Computed values

Task: estimate the GFN1-xTB (tight binding) result for Al$_{4}$P$_{2}$AsSb (Pmm2, no. 25) (under uniaxial strain of +2% in the [010] direction, other dimensions fixed).
Answer: wavenumber of the lowest-lying optical phonon at the Brillouin zone centre (negative if imaginary) 44.38 cm⁻¹

Q: What does PET-OMAD-S (machine-learned potential) give for hexagonal-diamond Ge (P6$_{3}$/mmc, no. 194) (-0.75% [11$\bar{2}$0] uniaxial strain)?
A: The wavenumber of the lowest-lying optical phonon at the Brillouin zone centre (negative if imaginary) is 59.58 cm⁻¹.

Q: What does LDA give for chalcopyrite ZnGeAs2 (I-42d) (+0.5% uniaxial strain along [001])?
A: The wavenumber of the lowest-lying optical phonon at the Brillouin zone centre (negative if imaginary) is 68.21 cm⁻¹.

Q: What does r2SCAN give for marcasite-type OsSb$_{2}$ (+2% [100] uniaxial strain)?
A: The wavenumber of the lowest-lying optical phonon at the Brillouin zone centre (negative if imaginary) is 97.01 cm⁻¹.

Task: estimate the RPBE result for LiCaPb$_{2}$ (F$\bar{4}$3m, no. 216) (fixed LiCaIn$_{2}$ cell).
Answer: wavenumber of the lowest-lying optical phonon at the Brillouin zone centre (negative if imaginary) 87.01 cm⁻¹

Task: estimate the Tersoff (force field) result for SiGe (P$\bar{6}$m2, no. 187) (under uniaxial strain of +1.6% in the [11$\bar{2}$0] direction, other dimensions fixed).
Answer: wavenumber of the lowest-lying optical phonon at the Brillouin zone centre (negative if imaginary) 83.22 cm⁻¹

Q: What does revPBE+D3 give for MgZnO2 (Pmn21) (-2% uniaxial strain along [010])?
A: The wavenumber of the lowest-lying optical phonon at the Brillouin zone centre (negative if imaginary) is 87.04 cm⁻¹.

Q: What does PBEsol give for nickeline (NiAs) (P6$_{3}$/mmc, no. 194) (under biaxial strain of -3% in the (0001) plane)?
A: The wavenumber of the lowest-lying optical phonon at the Brillouin zone centre (negative if imaginary) is 148.2 cm⁻¹.

Q: What does PET-OMat-S (machine-learned potential) give for Y2MnIrPb2 (P-4m2)?
A: The wavenumber of the lowest-lying optical phonon at the Brillouin zone centre (negative if imaginary) is 28.35 cm⁻¹.

Q: What does MACE-MPA-0 (machine-learned potential) give for In$_{2}$SbAs (P$\bar{4}$m2, no. 115) (+3% [001] uniaxial strain)?
A: The wavenumber of the lowest-lying optical phonon at the Brillouin zone centre (negative if imaginary) is 39.00 cm⁻¹.

Q: What does PET-MAD-S 1.6 (machine-learned potential) give for TeMoO$_{6}$ (P4/mmm, no. 123)?
A: The wavenumber of the lowest-lying optical phonon at the Brillouin zone centre (negative if imaginary) is -359.8 cm⁻¹.

Q: What does GFN1-xTB (tight binding) give for Al$_{2}$PAs (R3m, no. 160)?
A: The wavenumber of the lowest-lying optical phonon at the Brillouin zone centre (negative if imaginary) is 66.86 cm⁻¹.

Task: estimate the SevenNet-l3i5+D3(BJ) (machine-learned potential) result for ZrNb2Si3O12 (P1).
Answer: wavenumber of the lowest-lying optical phonon at the Brillouin zone centre (negative if imaginary) 37.10 cm⁻¹

Q: What does PET-OMat-S (machine-learned potential) give for InGa5N3Sb3 (Cm)?
A: The wavenumber of the lowest-lying optical phonon at the Brillouin zone centre (negative if imaginary) is 35.50 cm⁻¹.

Q: What does Stillinger-Weber (force field) give for HgZnTe$_{2}$ (R3m, no. 160) (under biaxial strain of +1% in the (0001) plane)?
A: The wavenumber of the lowest-lying optical phonon at the Brillouin zone centre (negative if imaginary) is 44.64 cm⁻¹.

Q: What does PBEsol give for L12 Pt$_{3}$Sn (Pm$\bar{3}$m, no. 221) (under biaxial strain of -1.5% in the (110) plane)?
A: The wavenumber of the lowest-lying optical phonon at the Brillouin zone centre (negative if imaginary) is 82.99 cm⁻¹.